First-principles data

Task: estimate the r2SCAN result for V_P (q = 0) (next to 4 In) in In5AlP2As4 in P3m1, #156 (48-atom cell) (remark: doubtful: the moment doesn't fit the electron count, so bands are partly filled on this k-mesh).
Answer: net spin moment of the cell 0.556 μB and largest spin moment on one atom 0.040 μB

Q: What does r2SCAN give for O_N (site 3 of 7) in Sc4In3N7 in Imm2, #44 (1 in 14) (remark: doubtful)?
A: The net spin moment of the cell is 0.140 μB and the largest spin moment on one atom is 0.017 μB.

Task: estimate the PBEsol result for Na_Bi (q = 0) (11-fold site) in ordered Cs0.5Na2.5Bi in P3m1, #156 (32-atom cell) (remark: doubtful).
Answer: net spin moment of the cell 0.250 μB and largest spin moment on one atom 0.004 μB

Q: What does TM give for Au_Ru in URuGa5 in P4/mmm, #123 (25% Au) (remark: not the ground state; doubtful: the cells may be in different spin or electronic states, so their differences needn't come from the stated change)?
A: The net spin moment of the cell is 6.688 μB.

Q: What does HLE17 give for Bi_Te (site 1 of 2) in BaIn2Te4 in Cccm, #66 (1 in 16)?
A: The net spin moment of the cell is 1 μB and the largest spin moment on one atom is 0.443 μB.

Q: What does SCAN give for Au_In in delafossite silver indium oxide in R-3m, #166 (1 in 7)?
A: The net spin moment of the cell is 2 μB and the largest spin moment on one atom is 0.867 μB.

Task: estimate the optB88-vdW result for As_Zn in zinc peroxide (ZnO2) in Pa-3, #205 (1 in 16).
Answer: net spin moment of the cell 0.998 μB and largest spin moment on one atom 0.053 μB

Task: estimate the r2SCAN+D3(BJ) result for a neutral S-on-Br antisite in AlSBr in C2/m (36-atom cell) (remark: doubtful).
Answer: net spin moment of the cell 1 μB

Q: What does vdW-DF-cx give for O_F (site 1 of 2) in trirutile lithium hexafluorotitanate (4.17% O)?
A: The net spin moment of the cell is 1 μB and the largest spin moment on one atom is 0.911 μB.

Q: What does PBEsol give for V_Cd (q = 0) (site 2 of 3) in MgCd5Te6 in P-4m2, #115 (24-atom cell) (remark: doubtful)?
A: The net spin moment of the cell is 0.296 μB and the largest spin moment on one atom is 0.046 μB.

Task: estimate the PBEsol+SOC result for Zr_Ba (q = 0) (site 2 of 2) in Ba3ZrTi2O9 in P-3m1, #164 (30-atom cell) (remark: doubtful: the moment doesn't fit the electron count, so bands are partly filled on this k-mesh).
Answer: net spin moment of the cell 0.703 μB, largest spin moment on one atom 0.263 μB and largest orbital moment on one atom, in size 0.033 μB

Task: estimate the r2SCAN result for Ag_Ga in rock-salt gallium nitride (1 in 16) (remark: doubtful: the moment doesn't fit the electron count, so bands are partly filled on this k-mesh).
Answer: net spin moment of the cell 1.556 μB and largest spin moment on one atom 0.424 μB

Task: estimate the PBEsol result for As_Se (site 2 of 4) in TlSbSe2 in P1, #1 (1 in 24) (remark: doubtful).
Answer: net spin moment of the cell 0.298 μB and largest spin moment on one atom 0.069 μB

Task: estimate the r2SCAN result for Hf_V in MnBiVO5 in P1, #1 (1 in 4).
Answer: net spin moment of the cell 1 μB and largest spin moment on one atom 4.247 μB

Task: estimate the mBJ result for Rh substituting for Zn in wurtzite ZnO in P63mc (1 in 18).
Answer: net spin moment of the cell 3 μB and largest spin moment on one atom 2.313 μB

Q: What does LDA give for Mn substituting for Ge in Cu2ZnGeTe4 in I-4 (1 in 4) (remark: doubtful: the moment doesn't fit the electron count, so bands are partly filled on this k-mesh)?
A: The net spin moment of the cell is 3.394 μB and the largest spin moment on one atom is 3.969 μB.

Task: estimate the r2SCAN result for Cd_Al in full-Heusler Co2FeAl (1 in 8) (remark: doubtful).
Answer: net spin moment of the cell 41.11 μB

Task: estimate the LDA result for N_O (site 2 of 4) in CaTiGe2O7 in C2, #5 (1 in 21).
Answer: net spin moment of the cell 1 μB and largest spin moment on one atom 0.892 μB

Q: What does BLYP give for V_In (q = 0) (site 3 of 4) in ScIn4AlN6 in C2, #5 (36-atom cell)?
A: The net spin moment of the cell is 3.001 μB and the largest spin moment on one atom is 0.506 μB.

Task: estimate the r2SCAN result for V_Na (q = 0) (site 2 of 4) in sodium orthotitanate (Na4TiO4) in P-1, #2 (36-atom cell).
Answer: net spin moment of the cell 1 μB and largest spin moment on one atom 0.328 μB

Q: What does r2SCAN give for Se substituting for Cl in LiH2OCl in Pmma (1 in 8)?
A: The net spin moment of the cell is 1 μB and the largest spin moment on one atom is 0.468 μB.

Q: What does MS1 give for Ca_Ti (3-fold site) in Ti4AlN3 in P63/mmc, #194 (3.12% Ca) (remark: doubtful)?
A: The net spin moment of the cell is 0.402 μB and the largest spin moment on one atom is 0.030 μB.

Task: estimate the PBEsol result for Au_Pt in L12 CoPt3 (1 in 24) (remark: doubtful).
Answer: net spin moment of the cell 21.78 μB

Q: What does r2SCAN give for V_Ir (q = 0) in Rb4IrO4 in C2/m, #12 (36-atom cell)?
A: The net spin moment of the cell is 11 μB and the largest spin moment on one atom is 1.178 μB.